Computed values

rev-vdW-DF2 predicts that the dissociation of adsorbed HCOOH into CHOH* and O* on Ru(10-15) bearing 1.2 2,3-dimethyl-1,3-butadiene per nm² (1.69 nm² cell, dmbd: 2,3-dimethylbutadiene) (remark: this method missed its lab check on clean surfaces' barriers; the clean surface was searched harder than the layer; the clean surface's cell may differ in width) has an ETS(covered) − ETS(clean), both relative to the gas phase of -0.02 eV.
RPBE//rev-vdW-DF2 gives the reaction Si3H8* + Cl* → SiH3SiH2SiH2* + HCl* on Si-terminated Mo3Si(110) precovered with 8.9 Cl per nm² (A = 1.35 nm²) (remark: the barrier may be too high, as the path starts above the reactants' lowest state; the layer rearranges into a higher form than its reference, and a lower one may exist; it binds differently on the clean surface) an ETS(covered) − ETS(clean), both relative to the gas phase of 6.46 eV.
optB88-vdW//rev-vdW-DF2 predicts that NH3(ad) → NH2(ad) + H(ad) on Cp/Ir(211) (Cp precoverage 1.6 × 10¹⁴ cm⁻²) (A = 1.82 nm²) (remark: the same calculation in rev-vdW-DF2 missed its lab check on clean surfaces' barriers; the clean surface's cell may differ in width) has an ETS(covered) − ETS(clean), both relative to the gas phase of 0.29 eV.
rev-vdW-DF2 predicts that the reaction SiH3N(CH3)2* → SiH2N(CH3)2* + H* on Si-terminated PtSi(011) (axes b < a < c) precovered with 3.8 CH2CHCH2 per nm² (A = 1.58 nm²) (remark: this method missed its lab check on clean surfaces' barriers; it binds differently on the clean surface) has an ETS(covered) − ETS(clean), both relative to the gas phase of 1.00 eV.
optB88-vdW//rev-vdW-DF2 predicts that the reaction SiH3N(CH3)2* → N(CH3)2* + SiH3* on Si-terminated tetragonal MoSi2(112) precovered with 3.6 (Cp) per nm² (A = 1.65 nm²) (remark: the same calculation in rev-vdW-DF2 missed its lab check on clean surfaces' barriers; the layer rearranges into a higher form than its reference, and a lower one may exist; the search may have missed a lower arrangement of the layer; it binds differently on the clean surface; the clean surface's cell may differ in width) has an ETS(covered) − ETS(clean), both relative to the gas phase of 1.83 eV.
RPBE//rev-vdW-DF2 gives the reaction Ru(Me-amd)2(CO)2* → Ru(CH3NC(CH3)NCH2)(Me-amd)(CO)2* + H* on Al-terminated RuAl(100) precovered with 4.3 C2H5 per nm² (1.61 nm² cell, Me-amd: N,N'-dimethylacetamidinate) (remark: it binds differently on the clean surface) an ETS(covered) − ETS(clean), both relative to the gas phase of 2.95 eV.
rev-vdW-DF2 predicts that the reaction Rh(MeCp)(chd)* → Rh(cyclo[CH2CHCHCHCHCH])(MeCp)* + H* on Rh(211) precovered with 1.7 (MeCp) per nm² (1.78 nm² cell, chd: 1,3-cyclohexadiene) (remark: this method missed its lab check on clean surfaces' barriers; the layer has a lower arrangement that the search missed; the barrier may be too high, as the path starts above the reactants' lowest state; the saddle has no imaginary mode on a rigid slab; DFT didn't follow the whole path; the clean surface's value is doubtful) has an ETS(covered) − ETS(clean), both relative to the gas phase of 1.50 eV.
r²SCAN+rVV10//rev-vdW-DF2 gives the reaction NiCp(NO)* → Ni(cyclo[CCHCHCHCH])(NO)* + H* on Ni/Si-terminated NiSi(111) precovered with 7.8 Ni per nm² (A = 1.16 nm²) (remark: the same calculation in rev-vdW-DF2 missed its lab check on clean surfaces' barriers; it binds differently on the clean surface) an ETS(covered) − ETS(clean), both relative to the gas phase of -1.48 eV.